Calculated properties

formula & symmetry & system & method & remark & E$_{surf}$ [J/m2] \\
\hline
rhombohedral MgSc$_{2}$Hf & No. 166 & (10-10)-oriented surface, t$_{film}$ = 4.6 Å & HSE12 & doubtful: it includes the strain energy of another functional's geometry & 1.43 \\
RuAl8 & I4/mmm & (101) surface, 14.2 Å film & HSE06 & doubtful: it includes the strain energy of another functional's geometry & 1.15 \\
tetragonal Pd$_{3}$Te & No. 82 & (110)-oriented surface, t$_{film}$ = 14.4 Å & r²SCAN-L & doubtful: it includes the strain energy of another functional's geometry & 0.54 \\
trigonal TiMn$_{2}$O$_{6}$ & No. 162 & (10-10)-oriented surface, t$_{film}$ = 12.4 Å & r²SCAN+rVV10 & not the ground state; doubtful: it includes the strain energy of another functional's geometry & 2.31 \\
tetragonal Sc$_{4}$RhGa$_{3}$ & No. 123 & (110)-oriented surface, t$_{film}$ = 11.6 Å & r²SCAN+SOC & doubtful: it includes the strain energy of another functional's geometry & 1.34 \\
monoclinic In$_{2}$S$_{2}$Se & No. 15 & (001)-oriented surface, t$_{film}$ = 6.0 Å & HSE06 & - & 0.22 \\
monoclinic Si$_{2}$C & No. 10 & (010)-oriented surface, t$_{film}$ = 7.7 Å & HSE06 & doubtful: it includes the strain energy of another functional's geometry & 2.01 \\
orthorhombic Pt$_{2}$PdB & No. 63 & (100)-oriented surface, t$_{film}$ = 5.1 Å & MACE-MPA-0 (machine-learned potential) & - & 1.59 \\
monoclinic V$_{2}$CuGa & No. 11 & (010)-oriented surface, t$_{film}$ = 9.4 Å & r²SCAN+SOC & doubtful: it includes the strain energy of another functional's geometry & 2.11 \\
trigonal InMnGaF$_{6}$ & No. 149 & (11-20)-oriented surface, t$_{film}$ = 5.4 Å & r2SCAN & - & 0.24 \\
tetragonal LaRuIrB$_{2}$ & No. 119 & (100)-oriented surface, t$_{film}$ = 3.9 Å & LDA & doubtful: it includes the strain energy of another functional's geometry & 2.22 \\
orthorhombic Ga$_{3}$NAsSb & No. 44 & (010)-oriented surface, t$_{film}$ = 3.9 Å & HSE06 & doubtful: it includes the strain energy of another functional's geometry & 0.30 \\